formula, symmetry, system, method, result
Pt₅Ag, P3̄m1, -, r2SCAN meta-GGA, average volume per atom 15.5 Å3/atom
Rb₂Al₂Sb₂O₇, P3̄m1, -, HSE06 hybrid DFT, calculated band gap 4.59 eV
Y4ZnSe3, I4/mmm, -, r2SCAN meta-GGA, formation energy per atom -1.64 eV/atom
ScInS₃, I4₁/amd, -, r2SCAN+rVV10, bulk elastic modulus 60 GPa
NaNbO3, Pnma, -, r2SCAN meta-GGA, magnetic moment 0.00 μ_B/atom
Fe₁₄CoGa, Cmmm, -, r2SCAN meta-GGA, ρ 8.02 g/cm³; energy relative to competing phases 6 meV/atom; E_coh 4.62 eV/atom; density of states at the Fermi energy 0.45 per eV per atom
Sc3AuO, Imma, (031) surface, r2SCAN meta-GGA, E_surf 1.61 J m-2
HgAs₂O₆, P3̄1m, -, "a model fitted to full electron-phonon transport (PBEsol, on bands fitted to HSE06's)", optimal orientation-averaged n-type S²σ from a model fitted to full e-ph matrix elements 3.1 μW/(cm K²)
CeNi(BO₃)₂, R3̄, -, r2SCAN+U, max. atomic moment 1.72 μ_B; magnetic polarization J 0.00 T; ferromagnetic stabilization energy relative to the lowest competing magnetic order -1 meV per magnetic atom
K2CdSnO4, C2, -, HSE06 hybrid DFT, calculated smallest direct gap 3.23 eV
Sc₂ZrN₃, Immm, -, "phonons alone in PBEsol, at 300 K", 300 K mean free path of conduction electrons 13.6 nm
HfTi₅N₅(010), C2/m, -, r2SCAN meta-GGA, E_surf 1.63 J m-2
cinnabar-type mercury selenide, -, -, r2SCAN+rVV10, magnetic moment 0.00 μ_B/atom
Li2SnSiS4, I-42m, -, r2SCAN+rVV10, calculated band gap 2.14 eV
YZr₂N₃, P3̄m1, -, r2SCAN meta-GGA, formation energy per atom -1.96 eV/atom
Na2Ti3O7-type lithium trititanate, -, -, HSE06 hybrid DFT, calculated band gap 4.89 eV
BaMgO₂, P3₁21, -, r2SCAN0, calculated smallest direct gap 5.89 eV; ρ 4.81 g/cm³; energy relative to competing phases 58 meV/atom
BaIn2Sb4, Pnma, -, HSE06 hybrid DFT, "smallest vertical energy difference, up to 5 eV, between the electron band and the next band near the conduction band edge in HSE06 0.00 eV"
NiAs-type manganese antimonide(112̄0), -, -, r2SCAN meta-GGA, E_surf 0.92 J m-2
Li₂SnS₃(110), Cc, -, r2SCAN+rVV10, E_surf 0.49 J m-2
CsPd₄Sb₁₂, Im3̄, -, r2SCAN meta-GGA, "signed spin polarisation of the current (majority +, minority −) 0.00 %; lowest intraband plasma frequency over all polarization directions 3.71 eV; free-carrier plasma frequency along the direction where it is highest 3.71 eV; resistivity × mean free path (ρλ) 19.4 10⁻¹⁶ Ω m²; best-axis resistivity scaling figure of merit ρ0 × λ 19.4 10⁻¹⁶ Ω m²; resistivity times electron mean free path along the axis where the product is largest 19.4 10⁻¹⁶ Ω m²"
Sc2Zn3, Cmcm, -, G0W0 from r2SCAN, τe at 2 eV (G₀W₀) 3.6 fs; G0W0 electron inelastic mean free path at 2 eV 0.8 nm; G0W0 electron inelastic mean free path at 5 eV 0.3 nm; G0W0 hole lifetime at 2 eV 2.5 fs; hole IMFP at 2 eV (G0W0) 1.4 nm
CuPdF₄, C2/m, -, r2SCAN meta-GGA, calculated band gap 1.06 eV
La2Zn2O5, Pnma, -, G0W0 from r2SCAN, offset of the lowest direct bandgap above the fundamental bandgap in one-shot GW before excitonic corrections 0.00 eV
SrSn₃Se₄, R3m, -, HSEsol, average volume per atom 28.2 Å3/atom
CuAl2Se3I, Cm, -, r2SCAN meta-GGA, maximum directional lattice thermal conductivity at room temperature from the Boltzmann transport equation with r2SCAN 6.47 W/m-K
Ca₂(CN₂)F₂, P3̄m1, -, HSE06+D3, formation energy per atom -2.33 eV/atom
Ti2NbBi, P42/mmc, -, DFT-LDA, ρ 9.30 g/cm³; energy relative to competing phases 72 meV/atom; density of states at the Fermi energy 1.72 per eV per atom
GaTa₃O₉, Pmc2₁, -, r2SCAN meta-GGA, ρ 8.00 g/cm³; energy relative to competing phases 99 meV/atom; E_coh 6.83 eV/atom
BaBi₃Fe₃TiO₁₂, R3, -, r2SCAN+U, wavenumber of the softest optical phonon 48 1/cm
Hf9Re4As, P63/mmc, -, "r2SCAN, from the optical spectrum", plasma frequency of the conduction electrons 1.99 eV
Sc2Fe3Si, P63/mmc, (11-22) surface, r2SCAN meta-GGA, E_surf 2.03 J m-2